DFT results

Calculations on Ge5 Hf4 V2 (Ibam) with r2SCAN meta-GGA yield a ρ of 10.61 g/cm³, an average nearest-neighbor distance ⟨dNN⟩ of 2.606 Å, a lattice constant a of 8.175 Å, a b lattice parameter of 17.20 Å, a lattice constant c of 5.250 Å and an average distance from the Hf site to its first coordination shell of 2.958 Å.
Calculations on Cd1 F2 H4 O2 (C2/m) with r2SCAN+rVV10 yield a ρ of 3.640 g/cm³, an average nearest-neighbor distance ⟨dNN⟩ of 1.270 Å, a lattice constant a of 6.394 Å, a b lattice parameter of 7.953 Å, a lattice constant c of 3.420 Å and an angle β between the conventional lattice vectors a and c of 102.0 °.
With DFT (PBEsol), we obtain for Ti4Ru3 (R-3) a ρ of 8.174 g/cm³, an average nearest-neighbor distance ⟨dNN⟩ of 2.624 Å, a lattice constant a of 11.48 Å, a lattice constant c of 5.280 Å and an average Ru-site bond length (14 nearest neighbors) of 2.826 Å.
Calculations on Pd1 Pt1 (Cmmm) with r2SCAN meta-GGA yield a ρ of 16.38 g/cm³.
With r2SCAN+rVV10, we obtain for Ge2 Se3 (Pnma) a ρ of 5.368 g/cm³, an average nearest-neighbor distance ⟨dNN⟩ of 2.540 Å, a lattice constant a of 9.093 Å, a b lattice parameter of 3.673 Å, a lattice constant c of 14.16 Å and an average Se-site bond length (3 nearest neighbors) of 2.563 Å.
Calculations on Co2CuIn4 (C2/m) with r2SCAN meta-GGA yield a ρ of 8.353 g/cm³, an average nearest-neighbor distance ⟨dNN⟩ of 2.637 Å, a lattice constant a of 10.97 Å, a b lattice parameter of 3.099 Å, a lattice constant c of 7.496 Å and an angle β between the conventional lattice vectors a and c of 91.27 °.
With HSE06 hybrid DFT, we obtain for Ca1 Ge2 Mg1 P4 (I-4) a ρ of 3.019 g/cm³, an average nearest-neighbor distance ⟨dNN⟩ of 2.407 Å, a lattice constant a of 6.242 Å, a lattice constant c of 9.416 Å and an average Ge-site bond length (4 nearest neighbors) of 2.316 Å.
With r2SCAN meta-GGA, we obtain for Pd1 Si2 Zr2 (Immm) a ρ of 6.743 g/cm³, an average nearest-neighbor distance ⟨dNN⟩ of 2.556 Å, a lattice constant a of 3.810 Å, a b lattice parameter of 5.407 Å, a lattice constant c of 8.248 Å and a min. NN distance for Pd of 2.436 Å.
With r2SCAN meta-GGA, we obtain for Pd1 Pt5 Ta4 (P4/mmm) a ρ of 18.79 g/cm³, an average nearest-neighbor distance ⟨dNN⟩ of 2.793 Å, a lattice constant a of 2.809 Å, a lattice constant c of 20.22 Å and an average Ta-site bond length (12 nearest neighbors) of 2.825 Å.
With r2SCAN+D3(BJ), we obtain for Zr3S2Se2Te2 (P3m1) (P3m1 order with 18% unlike pairs) a ρ of 5.123 g/cm³, an average nearest-neighbor distance ⟨dNN⟩ of 2.716 Å, a lattice constant a of 3.714 Å and a lattice constant c of 40.74 Å.
With r2SCAN+rVV10, we obtain for Sn5Se2I6 (C2/m) a ρ of 5.467 g/cm³, an average nearest-neighbor distance ⟨dNN⟩ of 2.989 Å, a lattice constant a of 14.21 Å, a b lattice parameter of 4.398 Å, a lattice constant c of 14.86 Å and an angle β between the conventional lattice vectors a and c of 98.09 °.
With HSE06 hybrid DFT, we obtain for Cd1 Pb4 S4 Se1 (R3m) a ρ of 7.411 g/cm³, an average nearest-neighbor distance ⟨dNN⟩ of 2.920 Å, a lattice constant a of 4.175 Å, a lattice constant c of 51.15 Å and an average Cd-site bond length (6 nearest neighbors) of 2.835 Å.
Calculations on Na1 O1 (P6₃/mmc) with DFT (PBEsol) yield a ρ of 2.610 g/cm³, an average nearest-neighbor distance ⟨dNN⟩ of 1.970 Å, a lattice constant a of 3.705 Å, a lattice constant c of 8.345 Å and an average Na-site bond length (6 nearest neighbors) of 2.392 Å. In experiments on Na1 O1 (hexagonal, P-62m), the density is 2.6 g/cm³.
With r2SCAN meta-GGA, we obtain for Al4 As1 Sb3 (R3m) a ρ of 4.087 g/cm³, an average nearest-neighbor distance ⟨dNN⟩ of 2.592 Å, a lattice constant a of 4.285 Å, a lattice constant c of 42.03 Å and an average As-site bond length (4 nearest neighbors) of 2.548 Å.
With HSE06 hybrid DFT, we obtain for Br1 O6 Rh1 Sr1 (P312) a ρ of 5.137 g/cm³, a lattice constant a of 5.040 Å and a lattice constant c of 5.383 Å.
Calculations on C₆H₄FNO (P2₁) with rVV10 yield a ρ of 1.414 g/cm³, an average nearest-neighbor distance ⟨dNN⟩ of 1.180 Å, a lattice constant a of 7.048 Å, a b lattice parameter of 3.631 Å, a lattice constant c of 11.92 Å and an angle β between the conventional lattice vectors a and c of 105.7 °.
Calculations on Pb1 Pt3 Sb1 Zn1 (P1) with r2SCAN meta-GGA yield a ρ of 13.74 g/cm³, an average nearest-neighbor distance ⟨dNN⟩ of 2.651 Å, a lattice constant a of 7.177 Å, a b lattice parameter of 8.885 Å and a lattice constant c of 8.889 Å.
With DFT (PBEsol), we obtain for ScPt2Si2 (I4/mmm) a ρ of 10.28 g/cm³, an average nearest-neighbor distance ⟨dNN⟩ of 2.470 Å, a lattice constant a of 3.963 Å, a lattice constant c of 10.11 Å and an average Sc-site bond length (16 nearest neighbors) of 3.114 Å.
Calculations on ZnGaSbS (R3m) with HSE06 hybrid DFT yield a ρ of 4.853 g/cm³, an average nearest-neighbor distance ⟨dNN⟩ of 2.440 Å, a lattice constant a of 4.141 Å, a lattice constant c of 19.97 Å and an average Zn-site bond length (4 nearest neighbors) of 2.532 Å.
With r2SCAN meta-GGA, we obtain for RuZn7 (Fm-3m) (+2% uniaxial strain along [001]) a ρ of 8.381 g/cm³, an average nearest-neighbor distance ⟨dNN⟩ of 2.671 Å, a shortest Ru nearest-neighbour distance of 2.671 Å, a longest Ru bond length in the first coordination shell of 2.707 Å and a mean transverse strain ε_trans of -0.702 %.
With r2SCAN meta-GGA, we obtain for Bi1 Sb1 Se3 (P-1) a ρ of 6.064 g/cm³, an average nearest-neighbor distance ⟨dNN⟩ of 2.759 Å, a lattice constant a of 8.195 Å, a b lattice parameter of 8.210 Å and a lattice constant c of 11.32 Å.
With r2SCAN meta-GGA, we obtain for O12 Sb6 Te1 (R-3) a ρ of 5.484 g/cm³, an average nearest-neighbor distance ⟨dNN⟩ of 1.968 Å, a lattice constant a of 10.99 Å, a lattice constant c of 9.112 Å and an average Sb-site bond length (7 nearest neighbors) of 2.650 Å.
With r2SCAN meta-GGA, we obtain for La2Al (Pnma) a ρ of 5.486 g/cm³, an average nearest-neighbor distance ⟨dNN⟩ of 3.213 Å, a lattice constant a of 6.880 Å, a b lattice parameter of 5.383 Å, a lattice constant c of 9.964 Å and an average Al-site bond length (7 nearest neighbors) of 3.269 Å.
Calculations on Co3 Mo1 (P4/mmm) with DFT (PBEsol) yield a ρ of 9.812 g/cm³, an average nearest-neighbor distance ⟨dNN⟩ of 2.478 Å, a lattice constant a of 2.580 Å, a lattice constant c of 13.87 Å and an average Mo-site bond length (8 nearest neighbors) of 2.586 Å.